DFT results

PBE gives V3Mn3Ga2N2 in P-4m2 (-1% biaxial strain in the (110) plane) a magnetization M of 0.4 μ_B/atom.

LAK gives HgMnTe2 in Pmmm a magnetization M of 0.0 μ_B/atom.

r2SCAN predicts that Fe2SiP in Pmc21 (↑↓↑↓ spin stacking of (001) planes) has a magnetization M of 0.0 μ_B/atom.

PBEsol predicts that NbCoAl2 in P4/mmm (under +2.25% shear between [110] and [001]) has a magnetization M of 0.1 μ_B/atom.

rev-vdW-DF2 gives H2NiO2 in P-3m1 ((0001)-plane biaxial strain: +1.5%, cell clamped out of plane) a magnetization M of 0.4 μ_B/atom.

LDA gives nickel (Ni) a magnetization M of 0.6 μ_B/atom. In experiments on it, the saturation moment per atom is 0.6 μB (bulk).

vdW-DF2 predicts that PdNi2 in Immm has a magnetization M of 0.6 μ_B/atom.

HSE03 gives an ultrathin sheet of SnNiBr4 a magnetization M of 0.3 μ_B/atom.

HSE06 gives cochromite (cobalt chromite) a magnetization M of 0.4 μ_B/atom. When it is measured, the saturation moment per atom is 0.0257 μB (spinel).

HSEsol gives MgNiO2 in C2/m (remark: not the ground state) a magnetization M of 0.0 μ_B/atom.

PBEsol gives AgCo3 in Pm-3m (same cell size and shape as RhCo3) a magnetization M of 1.3 μ_B/atom.

r2SCAN gives HfFe3 in R-3m a magnetization M of 1.6 μ_B/atom.

PBEsol gives a sheet of NiClBr a magnetization M of 0.7 μ_B/atom.

r2SCAN predicts that CoVN2 in R-3m has a magnetization M of 0.5 μ_B/atom.

PBEsol predicts that chromium dioxide (CrO2) in Pnma (↑↓↑↓ spin stacking of (010) planes) has a magnetization M of 0.0 μ_B/atom. When CrO2 (P42/mnm) is measured, the saturation moment per atom is 0.67 μB (approximate).

r2SCAN0 gives rutile iron(II) fluoride in P42/mnm a magnetization M of 0.0 μ_B/atom. When FeF2 (amorphous) is measured, the saturation moment per atom is 1.3 μB (film, approximate; saturated at high field, below 21 K, magnetization).

rev-vdW-DF2 predicts that Cr2SbTe2 in P63/mmc has a magnetization M of 1.1 μ_B/atom.

PBE predicts that SmSbTe in P4/nmm has a magnetization M of 1.8 μ_B/atom.

PBE predicts that a sheet of V2Se3Te (-1.2% biaxial strain in its plane) has a magnetization M of 0.3 μ_B/atom.

r2SCAN gives LuLaRu6Sn4 in P6/mmm (at 3 gigapascals) a magnetization M of 0.3 μ_B/atom.

PBE predicts that BaFe3Ni6P5 in P63/mmc has a magnetization M of 0.0 μ_B/atom.

PBE gives CoPtAsI in P3m1 a magnetization M of 0.1 μ_B/atom.

LDA gives Ru2NiCo in R-3m a magnetization M of 0.2 μ_B/atom.

PBE gives Heusler MnRh2Sn in Fm-3m a magnetization M of 1.2 μ_B/atom. Measurements on it find a saturation moment per atom of 0.775 μB (Heusler, 5 K).